Calculated properties

Compound & Symmetry & Functional & Bulk modulus [GPa] \\
\hline
HfTe & P-6m2 & DFT-r2SCAN & 108 \\